Simulation summary

Task: estimate the r2SCAN result for tetragonal V2Rh3In (P4/mmm).
Answer: modulus of elasticity in shear 91.8 GPa, E 240 GPa, Poisson's ratio σ 0.30, theoretical density 9.96 g/cc, bulk modulus of elasticity 204 GPa and universal anisotropic index 0.50

Q: What does r2SCAN give for hexagonal Y3Mg3Au2Zn (P-62m)?
A: The modulus of elasticity in shear is 28.8 GPa, the E is 76.0 GPa, the Poisson's ratio σ is 0.32, the theoretical density is 6.52 g/cc, the bulk modulus of elasticity is 70.7 GPa and the universal anisotropic index is 1.4.

Q: What does r2SCAN give for hexagonal La6ZnSn2 (P-62m)?
A: The modulus of elasticity in shear is 22.8 GPa, the E is 58.5 GPa, the Poisson's ratio σ is 0.28, the theoretical density is 6.48 g/cc, the bulk modulus of elasticity is 44.8 GPa and the universal anisotropic index is 0.10.

Task: estimate the r2SCAN result for monoclinic LaBS3 (P21/m).
Answer: modulus of elasticity in shear 16.4 GPa, E 44.0 GPa, Poisson's ratio σ 0.34, theoretical density 3.71 g/cc, bulk modulus of elasticity 41.8 GPa and universal anisotropic index 5.6

Q: What does r2SCAN+rVV10 give for KAuTe (P63/mmc)?
A: The modulus of elasticity in shear is 18.2 GPa, the E is 46.4 GPa, the Poisson's ratio σ is 0.27, the theoretical density is 6.63 g/cc, the bulk modulus of elasticity is 26.3 GPa and the universal anisotropic index is 1.4.

Task: estimate the r2SCAN result for Y6RuIr5 (Immm).
Answer: modulus of elasticity in shear 50.0 GPa, E 134 GPa, Poisson's ratio σ 0.34, theoretical density 11.1 g/cc, bulk modulus of elasticity 137 GPa and universal anisotropic index 0.26

Task: estimate the r2SCAN+rVV10 result for Ba2HoInSe5 (Cmc21).
Answer: modulus of elasticity in shear 23.4 GPa, E 59.0 GPa, Poisson's ratio σ 0.26, theoretical density 5.93 g/cc, bulk modulus of elasticity 40.1 GPa and universal anisotropic index 0.48

Task: estimate the r2SCAN+rVV10 result for monoclinic Cs3PaPu2S6 (C2/m).
Answer: modulus of elasticity in shear 23.6 GPa, E 59.3 GPa, Poisson's ratio σ 0.25, theoretical density 6.02 g/cc, bulk modulus of elasticity 40.2 GPa and universal anisotropic index 1.1

Q: What does r2SCAN give for hexagonal Ti4GeC2S (P-6m2)?
A: The modulus of elasticity in shear is 126 GPa, the E is 304 GPa, the Poisson's ratio σ is 0.21, the theoretical density is 5.15 g/cc, the bulk modulus of elasticity is 173 GPa and the universal anisotropic index is 0.05.

Task: estimate the r2SCAN result for tetragonal CaCoRuC2 (I-4m2).
Answer: modulus of elasticity in shear 49.3 GPa, E 132 GPa, Poisson's ratio σ 0.33, theoretical density 5.80 g/cc, bulk modulus of elasticity 124 GPa and universal anisotropic index 9.9

Q: What does r2SCAN give for LaPdZn2Al (Imm2)?
A: The modulus of elasticity in shear is 19.7 GPa, the E is 54.9 GPa, the Poisson's ratio σ is 0.39, the theoretical density is 6.79 g/cc, the bulk modulus of elasticity is 84.9 GPa and the universal anisotropic index is 2.8.

Task: estimate the r2SCAN+rVV10 result for monoclinic K2SmP2S7 (C2).
Answer: modulus of elasticity in shear 7.1 GPa, E 18.9 GPa, Poisson's ratio σ 0.33, theoretical density 2.73 g/cc, bulk modulus of elasticity 15.2 GPa and universal anisotropic index 15

Q: What does r2SCAN give for YTa2Fe2 (I4/mmm)?
A: The modulus of elasticity in shear is 53.2 GPa, the E is 140 GPa, the Poisson's ratio σ is 0.31, the theoretical density is 10.4 g/cc, the bulk modulus of elasticity is 121 GPa and the universal anisotropic index is 0.60.

Q: What does r2SCAN give for tetragonal ScPt4In3 (I4/mmm)?
A: The modulus of elasticity in shear is 25.5 GPa, the E is 72.5 GPa, the Poisson's ratio σ is 0.42, the theoretical density is 13.8 g/cc, the bulk modulus of elasticity is 158 GPa and the universal anisotropic index is 21.

Q: What does r2SCAN+U give for orthorhombic Mn3O2(BO3) (Pbam)?
A: The modulus of elasticity in shear is 52.9 GPa, the E is 143 GPa, the Poisson's ratio σ is 0.35, the theoretical density is 4.57 g/cc, the bulk modulus of elasticity is 161 GPa and the universal anisotropic index is 1.2.

Q: What does r2SCAN give for orthorhombic SrLa2O4 (Pnma)?
A: The modulus of elasticity in shear is 43.4 GPa, the E is 111 GPa, the Poisson's ratio σ is 0.28, the theoretical density is 6.11 g/cc, the bulk modulus of elasticity is 77.7 GPa and the universal anisotropic index is 0.50.